Calculated properties

According to HSE06-D3(BJ)//r2SCAN+rVV10, the reaction Mn* + 2 Cl* + H2(g) → Mn vacancy + MnHCl(g) + HCl(g) at a top Mn atom (originally bonded to 5 Cl) on (10-14)-oriented MnCl2 surface (1.58 nm² surface cell) (remark: r2SCAN+rVV10 missed its lab check on which materials etch) has a ΔE_overall per atom removed of 4.65 eV.
According to r2SCAN+rVV10, an O atom (bonded to H and C; donating an H bond to N) of intact adsorbed hexafluoroacetylacetone (enol) on clean (10-10) surface of AlN (areal coverage of 1.08 per square nanometer) (remark: at best metastable, as a reacted form is lower) has a d(O–H) of 1.01 Å, a d(O–C) of 1.41 Å, a H-bond distance between its own H and the accepting N atom of 1.73 Å and a height z (z = 0 at the top heavy atom of the adsorbate-free surface) of 2.1 Å.
According to LAK on r2SCAN geometries, an In atom (neighbours O at 2.02, 2.03, 2.12, 2.15 and 2.44 Å; nearest metal In at 3.17 Å; 4.7 Å from the defect) at an O vacancy holding one H (charge 0; as H on metal; the missing O was bonded to 2 In and 2 Zn; nearest metals Zn at 1.8 Å, In at 2.1 Å, Zn at 2.5 Å, In at 2.5 Å and Zn at 3.7 Å) in amorphous In-Ga-Zn-O (In:Ga:Zn = 3:1:1) (remark: a learned potential made the glass; it may ionize in a larger cell; this form is never the stable one in HSE06) has a s-channel spin population in the atom's projector augmented-wave sphere of 0.003 electrons, an α minus β p-electron population in the atom's PAW sphere of 0.003 electrons and a d spin density integrated over the atom's PAW sphere of 0.001 electrons.
According to r2SCAN ΔSCF on r2SCAN+rVV10 geometries, a surface Al atom (bonded to 3 O, and to O of the adsorbate; 0.3 Å above the adsorbate-free surface's top heavy atom; one of 3 alike) beside intact adsorbed Ti(OMe)4 on bare α-Al2O3(0001) (coverage 0.73 per nm²) (remark: its lab check passed, but had no case like this; its calibration, in a metal, may not carry over) has an Al 2p3/2 binding energy (referenced to the vacuum level of the adsorbate-free surface, calibrated to one measured line) of 78.55 eV.
According to r2SCAN, the (Ta(Hf) + N(O)) complex in HfZrO4 (HZO) [Pc, no. 7] (polar orthorhombic polymorph, (001) planes occupied alternately by hafnium and zirconium, defect of net charge 0 at the oxygen position 2.13 to 2.25 Å from 2 Hf and 2.13 to 2.26 Å from 2 Zr) has a Bader atomic charge at a single O site (distance to defect centre: 2.1 Å) of -1.30 e, a 2-atom average of the O net atomic charge (Bader) at 2.2 Å from the defect center of -1.32 e, a 2-atom average of the O net atomic charge (Bader) at 2.6 Å from the defect center of -1.30 e, a 2-atom average of the Zr net atomic charge (Bader) at 2.7 Å from the defect center of 2.63 e, a Bader atomic charge at a single Hf site (distance to defect centre: 2.7 Å) of 2.63 e and a Bader atomic charge at a single O site (distance to defect centre: 2.9 Å) of -1.30 e.
At the spin-polarized r2SCAN+rVV10 on geometries relaxed without spin level, a shorted FeCAP made of (001)-oriented Pca21 HfO2 and (111)-oriented, titanium-terminated TiN electrodes (8 cation planes thick, rock-salt TiN strained to fit the film, abrupt single-domain model, polarization counted from cubic fluorite, with 1/2 F added for each outermost cation at its top interface, polarized toward the top interface) (remark: not checked against measurements; includes any change in the interface's reconstruction) shows an energy change from the stoichiometric interface (relative to F2 at 0 K, uncorrected) of -5.15 eV per F added.
According to HSE06, oxygen interstitial close to the amorphous HfO2/amorphous Al2O3 interface (1.5 Å inside a-Al2O3 from interface 1, coordinated by 2 O (q = +2) or by 2 Al and 1 Hf (q = -2)) (remark: one site in one model; not converged with the cell's size; this method missed its lab check) has an effective Hubbard correlation energy U of the defect at charge 0 of 2.70 eV and an effective Hubbard correlation energy U of the defect at charge -1 of -1.50 eV.
According to PBE0-D3(BJ), the gas-phase reaction Sc(MeCp)3 + NH3 → Sc(MeCp)2(NH2) + MeCpH (remark: not checked against measurements) has an enthalpy of reaction at 298 K of 15.0 kJ mol⁻¹.
According to LC-ωPBE-D3(BJ)/SMD//B3LYP-D4 with no outer waters, the aqueous conversion of [Ti(C5H7O2)2(H2O)2]²⁺ (octahedral, singlet, ligand bound by 4 carbonyl O) to [Ti(C5H7O2)(C5H8O2)(OH)(H2O)]²⁺ (octahedral, singlet, ligand bound by 4 carbonyl O, protonated at C) (balanced by liquid water; ligand, in any protonation state: acetylacetonate) (remark: not checked against measurements) has a ΔG° at 25 °C of -15.2 kJ mol⁻¹.
At the rev-vdW-DF2 level, atomic F on the Si-terminated tetragonal MoSi2(112) surface (most favorable site of the most weakly adsorbed atom at a surface coverage of 9.7 F atoms per nm² (8 per supercell), the rest left on the surface) shows a height of F relative to the top atomic plane of the clean surface of 2.13 Å, a distance between F and the closest Si atom of 1.61 Å, a distance d_F–F to the nearest neighbouring F of the overlayer of 2.48 Å and an atoms-in-molecules (AIM) charge of fluorine of -0.81 e.
At the HSE06 on r2SCAN geometries level, a Ga atom (bonded to 4 O; 3.98 Å from the defect) at an O vacancy (charge +2; the missing O was bonded to 3 Ga; nearest metals Ga at 1.9 Å, Ga at 2.1 Å, Ga at 2.4 Å, Ga at 3.5 Å and Ga at 3.5 Å) in am-Ga2O3 (remark: such values missed their lab check; a learned potential made the glass) shows a ⁷¹Ga quadrupole coupling C_Q (eQV_zz/h) of 13.7 MHz.
According to PBEsol, anatase TiO2 with 2 La for Ti and 1 W for Ti in 16 formula units (lowest arrangement found, stress-free, space group P1, the ideal anatase cell's axes a ≤ b, single domain at 0 K and fixed strain) (remark: the same calculation in r2SCAN+rVV10 missed its lab check; the cell is polar, so this may be a frozen ferroelectric's response) has a lowest eigenvalue of ε(0) of 24.6, a principal static dielectric constant ε2 (ε1 ≤ ε2 ≤ ε3) of 47.4 and a largest principal component of the total (electronic + ionic) static dielectric tensor of 60.7.